Computed values

1. wurtzite-type AlN with beryllium substituted on 12.5% and titanium on 12.5% of the cation sites, 0 GPa, Al36Be6Ti6N48 quasirandom supercell, single configuration: r2SCAN+rVV10 longitudinal sound speed along c at open circuit 9.89 km/s
2. bare (0001) face of ruthenium, (ethylcyclopentadienyl)(pyrrolyl)ruthenium adsorbed, lateral cell area: 1.01 nm²: transition-state theory on r2SCAN+rVV10 (remark: crowded by its periodic images; the adsorbed molecule has a nearly broken bond) Arrhenius activation energy of molecular desorption (250 °C) 4.34 eV, log10 of the prefactor of molecular desorption in s⁻¹ (250 °C) 18.6, log10 of the rate constant of molecular desorption in s⁻¹ (150 °C) -33.1, log10 of the rate constant of molecular desorption in s⁻¹ (250 °C) -23.2, log10 of the rate constant of molecular desorption in s⁻¹ (350 °C) -16.5, log10 of the rate constant of molecular desorption in s⁻¹ (450 °C) -11.7
3. OCH3-functionalized (101) face of α-cristobalite SiO2 (4.9 groups/nm²), band of the umbrella of CH3 bonded to O (mixed with the antisymmetric deformation of CH3 bonded to O; 8 modes per cell), lateral cell size 1.6 nm²: PBEsol (remark: not checked against measurements) infrared intensity (per cell, field normal to the surface) 0.8 km/mol
4. amorphous Ga2O3, 14 O atoms (those within 4 Å of the defect) at an O vacancy holding one H (charge -1; as H on metal; the missing O was bonded to 3 Ga; nearest metals Ga at 1.7 Å, Ga at 1.8 Å, Ga at 2.5 Å, Ga at 3.0 Å and Ga at 3.7 Å): r2SCAN (remark: not checked against measurements; a learned potential made the glass; metals trap two of the electrons, and in HSE06 such forms are almost never as stable as charge +1; without the cell's charged background, about 0.2 eV higher per unit of positive charge) mean initial-state O 1s binding-energy shift (relative to the same atoms without the defect) -0.15 eV
5. aqueous [Ge(H3SiO4)2(OH)2], tetrahedral, singlet, ligand bound by 2 O, protonated at O ×6; ligand, in any protonation state: silicate: ωB97M-V/SMD//B3LYP-D4 with no outer waters HOMO energy -11.472 eV, LUMO energy (may be a diffuse state) 0.359 eV, continuum solvation energy -136.2 kJ/mol, dipole moment 7.96 D
6. TiO2:Al (rutile, 2 Al_Ti + 1 V_O in 16 f.u.), single-domain epitaxial (110) film at 0 K, biaxial strain of +1%, fixed cell, most stable of the arrangements tested, Cm phase, ideal rutile frame with a ≤ b: PBEsol (remark: the same calculation in r2SCAN+rVV10 missed its lab check; the rutile cell can't hold a distortion that may lower it; for one orientation of the dopants; the cell is polar, so this may be a frozen ferroelectric's response; undoped rutile TiO2 comes out much too soft) lowest principal static permittivity 71.4, middle principal static permittivity 148, highest principal static permittivity 149
7. reaction Ni(EtCp)2* → Ni(cyclo[C(CHCH3)CHCHCHCH])(EtCp)* + H* on Ni(111): optB88-vdW//rev-vdW-DF2 (remark: the same calculation in rev-vdW-DF2 missed its lab check) activation barrier from the adsorbed reactant 0.59 eV, energy of the transition state relative to the gas-phase reactant -1.43 eV
8. initially bare TiN(100), then modified (N replaced by 2 O: 5.6 per nm²), recoil ejection of O from the surface, outward normal impulse on the oxygen atom, bound to the surface via 2 titanium neighbors and recessed 0.02 Å from the highest atom, 0.71 nm² simulation cell at 0 K: r2SCAN molecular dynamics (remark: not checked against measurements) threshold recoil energy 11.6 eV, ratio of the threshold recoil energy to the frozen-atom removal energy 1.40
9. isolated Ag⁰–Pt⁰ atom pair, lowest-lying state found, measured from the free-atom dissociation limit: scalar-relativistic MP2 (remark: not checked against measurements) interaction energy (0.9 Å apart) 448.9 eV, interaction energy (1 Å apart) 279.8 eV
10. Ti(C2H4)CpCl2 adsorbed on Al-terminated Al3Ti(110): rev-vdW-DF2 (remark: some starts fell apart, so it may be short-lived) longest Ti-Cl bond length within the adsorbate 2.48 Å
11. amorphous InGaZnO4 (cooled at 270 K/ps), O atom (bonded to 2 Ga and 1 Zn; 2.52 Å from the defect) at interstitial H (charge -1; as H on metal; nearest metals Ga at 1.8 Å, Zn at 1.8 Å, Zn at 2.0 Å, Ga at 2.7 Å and In at 3.5 Å): r2SCAN (remark: not checked against measurements; a learned potential made the glass; usually not the lowest form at this charge; without the cell's charged background, about 0.2 eV higher per unit of positive charge; with the core hole its sign may differ) initial-state O 1s binding-energy shift (relative to its element's mean in the defect-free film) -0.03 eV, initial-state O 1s binding-energy shift (relative to the same atom without the defect) -0.28 eV
12. gas-phase reaction [ZnHF]2 → 2 ZnHF: a collision-limit estimate on ωB97M-V//PBE0-D3(BJ) (remark: not checked against measurements) log10 of an upper bound on the high-pressure rate constant in s⁻¹ (200 °C) 2.8, log10 of an upper bound on the high-pressure rate constant in s⁻¹ (300 °C) 5.1, log10 of an upper bound on the high-pressure rate constant in s⁻¹ (400 °C) 6.8